Relaxed structures from a DFT study of Ga on As's site next to a vacancy of As in GaAs (F-43m)

They can include metastable forms, forms that only their symmetry keeps from distorting, and reference structures, such as a clean host or a free molecule. Many lattices were held, and may come from another functional. Learned potentials proposed many of the starting structures, and made any amorphous part.

A supercell with the defect (106 As and 109 Ga atoms, charge -1), relaxed in r2SCAN:
215
Lattice="0 0 -17.0037 17.0042 0 0 0 -17.0043 0" pbc="T T T"
Ga 5.609 -16.993 -16.973
Ga 2.825 -14.16 -16.98
Ga 8.52 -8.521 -17.001
Ga 14.173 -8.5 -17.001
Ga 5.702 -5.715 -16.981
Ga 11.352 -5.669 -17.001
Ga 8.519 -2.85 -16.977
Ga 2.802 -2.777 -16.992
As 1.404 -15.565 -15.572
As 7.082 -15.589 -15.59
As 12.75 -15.59 -15.597
As 9.918 -12.76 -15.589
As 15.583 -12.751 -15.59
As 4.254 -12.741 -15.58
As 1.417 -9.907 -15.593
As 7.089 -9.931 -15.591
As 12.753 -9.921 -15.588
As 4.251 -7.097 -15.573
As 9.928 -7.089 -15.588
As 15.593 -7.079 -15.592
As 1.439 -4.272 -15.57
As 7.09 -4.26 -15.573
As 12.775 -4.242 -15.6
As 9.927 -1.414 -15.582
As 15.627 -1.381 -15.629
As 4.266 -1.435 -15.54
Ga 2.83 -16.992 -14.175
Ga 0.004 -14.156 -14.163
Ga 5.666 -14.172 -14.167
Ga 11.338 -14.179 -14.174
Ga 2.832 -11.32 -14.167
Ga 8.503 -11.346 -14.169
Ga 14.171 -11.338 -14.171
Ga -0.001 -8.495 -14.169
Ga 5.673 -8.519 -14.166
Ga 11.343 -8.505 -14.168
Ga 2.824 -5.679 -14.153
Ga 8.515 -5.677 -14.163
Ga 14.179 -5.662 -14.172
Ga 0.003 -2.83 -14.201
Ga 11.357 -2.84 -14.172
Ga 8.498 0.001 -14.168
Ga 14.182 -0.017 -14.196
Ga 5.686 -2.829 -14.143
As 9.918 -15.59 -12.75
As 15.577 -15.586 -12.764
As 12.75 -12.755 -12.755
As 9.92 -9.923 -12.753
As 15.586 -9.917 -12.754
As 7.089 -7.096 -12.754
As 12.758 -7.084 -12.755
As 4.252 -4.254 -12.75
As 9.933 -4.253 -12.755
As 15.593 -4.241 -12.756
As 1.414 -1.416 -12.761
As 4.25 -15.585 -12.749
As 7.085 -12.757 -12.748
As 1.415 -12.734 -12.749
As 4.254 -9.919 -12.737
As 1.418 -7.094 -12.736
As 7.099 -1.416 -12.738
As 12.757 -1.415 -12.748
Ga 16.996 0 -11.352
Ga 2.833 -14.159 -11.343
Ga 8.498 -14.177 -11.329
Ga 14.164 -14.176 -11.338
Ga 5.666 -11.35 -11.321
Ga 11.335 -11.341 -11.335
Ga 17.002 -11.328 -11.331
Ga 2.835 -8.495 -11.316
Ga 8.504 -8.511 -11.331
Ga 14.173 -8.499 -11.336
Ga 0.002 -5.658 -11.334
Ga 5.669 -5.675 -11.344
Ga 11.347 -5.67 -11.332
Ga 2.839 -2.821 -11.34
Ga 8.52 -2.835 -11.338
Ga 14.182 -2.831 -11.328
Ga 5.66 -0.005 -11.332
Ga 11.328 -0.005 -11.326
As 1.398 -15.571 -9.946
As 7.077 -15.594 -9.913
As 12.746 -15.589 -9.915
As 4.25 -12.768 -9.902
As 9.915 -12.757 -9.916
As 15.579 -12.75 -9.922
As 1.417 -9.916 -9.915
As 7.084 -9.926 -9.911
As 12.752 -9.919 -9.92
As 4.255 -7.069 -9.904
As 9.924 -7.089 -9.918
As 15.589 -7.08 -9.919
As 7.102 -4.266 -9.945
As 1.423 -4.239 -9.916
As 12.758 -4.249 -9.914
As 4.248 -1.415 -9.912
As 9.903 -1.417 -9.903
As 15.601 -1.414 -9.906
Ga 2.805 -16.971 -8.521
Ga 14.172 -17.002 -8.499
Ga 5.656 -14.208 -8.472
Ga 11.321 -14.179 -8.492
Ga 16.996 -14.167 -8.508
Ga 8.495 -11.352 -8.49
Ga 2.831 -11.334 -8.506
Ga 14.164 -11.336 -8.5
Ga 0.002 -8.496 -8.503
Ga 5.667 -8.502 -8.499
Ga 11.34 -8.505 -8.497
Ga 8.504 -5.67 -8.508
Ga 14.184 -5.659 -8.494
Ga 2.838 -5.634 -8.478
Ga 5.697 -2.86 -8.527
Ga 0.031 -2.823 -8.471
Ga 11.331 -2.832 -8.505
Ga 8.462 -0.01 -8.472
As 4.232 -15.635 -7.056
As 9.896 -15.601 -7.075
As 15.588 -15.585 -7.085
As 7.07 -12.773 -7.075
As 12.745 -12.757 -7.084
As 1.41 -12.742 -7.099
As 4.252 -9.921 -7.086
As 9.915 -9.923 -7.083
As 15.586 -9.914 -7.088
As 1.429 -7.084 -7.093
As 7.086 -7.083 -7.086
As 12.756 -7.08 -7.083
As 9.914 -4.251 -7.087
As 4.262 -4.192 -7.064
As 15.601 -4.241 -7.077
As 1.459 -1.386 -7.056
As 7.014 -1.422 -7.056
As 12.742 -1.416 -7.096
Ga 0.002 -16.996 -5.652
Ga 8.399 -14.272 -5.653
Ga 2.83 -14.155 -5.697
Ga 14.167 -14.173 -5.667
Ga 11.31 -11.363 -5.665
Ga 5.66 -11.342 -5.665
Ga 17.002 -11.331 -5.67
Ga 2.837 -8.503 -5.67
Ga 8.496 -8.505 -5.668
Ga 14.192 -8.479 -5.666
Ga 5.638 -5.675 -5.69
Ga 11.339 -5.658 -5.667
Ga 0.1 -5.593 -5.675
Ga 8.502 -2.804 -5.693
Ga 14.168 -2.813 -5.676
Ga 11.335 -0.001 -5.668
Ga 3.132 -2.513 -5.592
Ga 5.262 -0.379 -5.578
As 6.898 -15.758 -4.305
As 12.752 -15.59 -4.251
As 1.419 -15.537 -4.273
As 4.248 -12.756 -4.254
As 9.865 -12.807 -4.267
As 15.578 -12.741 -4.256
As 1.416 -9.916 -4.252
As 7.086 -9.925 -4.254
As 12.748 -9.919 -4.262
As 9.926 -7.092 -4.258
As 15.631 -7.038 -4.27
As 7.109 -4.277 -4.283
As 12.758 -4.251 -4.255
As 1.548 -4.113 -4.319
As 9.917 -1.419 -4.251
As 15.584 -1.43 -4.265
As 4.252 -7.087 -4.25
Ga 8.466 -16.992 -2.883
Ga 5.682 -14.19 -2.857
Ga 2.824 -5.63 -2.881
Ga 11.323 -14.177 -2.843
Ga 16.981 -14.159 -2.832
Ga 2.831 -11.34 -2.836
Ga 8.503 -11.35 -2.84
Ga 14.162 -11.329 -2.836
Ga 0.003 -8.484 -2.84
Ga 5.67 -8.509 -2.839
Ga 11.335 -8.516 -2.833
Ga 8.527 -5.693 -2.818
Ga 14.169 -5.683 -2.833
Ga 0.047 -2.816 -2.836
Ga 11.349 -2.831 -2.837
Ga 14.196 0.002 -2.843
Ga 2.629 -16.926 -2.652
Ga 5.904 -3.111 -2.56
As 15.586 -4.269 -1.464
As 4.257 -15.551 -1.425
As 9.897 -15.599 -1.436
As 15.581 -15.574 -1.409
As 7.087 -12.761 -1.432
As 1.413 -12.75 -1.416
As 12.738 -12.749 -1.425
As 4.25 -9.919 -1.42
As 9.919 -9.933 -1.423
As 15.587 -9.911 -1.423
As 1.424 -7.059 -1.435
As 7.104 -7.112 -1.414
As 12.746 -7.099 -1.423
As 9.927 -4.25 -1.415
Ga 1.426 -1.536 -1.438
As 7.091 -1.384 -1.384
As 12.766 -1.417 -1.423
As 4.23 -4.305 -1.346
Ga 0.116 -0.005 -0.106
Ga 8.498 -14.175 -0.008
Ga 14.163 -14.164 -0.017
Ga 5.668 -11.345 -0.01
Ga 11.334 -11.34 -0.001
Ga 17.002 -11.331 -0.003
Ga 2.834 -8.487 -0.015
Ga 0.002 -5.643 -0.009
Ga 14.218 -2.83 -0.02
Ga 11.336 -0.005 -0.021
